DFT results

RPBE on rescaled r2SCAN geometries gives interstitial O paired with Ru substituting for Mo in molybdenum (Im3̄m) (108-site cell, 1.96 Å separation, no common host neighbours, O with 4 Mo neighbours) (remark: not checked against measurements; the interaction reaches far, so further shells and periodic images may matter) an Eb (positive if bound) of 0.132 eV.

r2SCAN+rVV10 predicts that C2H4 adsorbed on a free monolayer of WSe2 (coverage 0.66 per nm², intact) (remark: not checked against measurements) has an adsorption energy (negative if bound) of -0.19 eV.